Simulation summary

With r2SCAN meta-GGA, we obtain for a (110) slab of A15 Nb3Si (space group Pm-3n, cubic) (outermost layer a half layer of Si, subsurface Nb) a mean surface energy γ of 2.26 J/m² and a mean tensile surface stress averaged over in-plane directions of 2.1 N/m.
With r²SCAN+rVV10, we obtain for the (10-1) surface of Zr2TiTe6 (space group C2/m) (ending in Te over Zr and, on the other side, ending in Te over Ti) a mean surface energy γ of 0.37 J/m² and a mean tensile surface stress averaged over in-plane directions of 0.1 N/m.
Calculations on the (101) surface of HfTi2Pt4Sb4 (space group I-42m) (ending in half a plane of Sb over Pt) with r2SCAN meta-GGA yield a mean surface energy γ of 1.39 J/m² and a mean tensile surface stress averaged over in-plane directions of 1.2 N/m.
Calculations on a (0001) slab of hexagonal TiCr2AlC2 (space group P6_3/mmc, hexagonal) (outermost layer Cr, subsurface C and, on the other side, outermost layer Al, subsurface Cr) with r2SCAN meta-GGA yield a mean surface energy γ of 2.29 J/m² and a mean tensile surface stress averaged over in-plane directions of -0.2 N/m.